Simulation summary

## Zr3Ni (space group Pnma)
r2SCAN meta-GGA results
ε1 at 633 nm: -1.5
imaginary permittivity ε″ at 633 nm: 24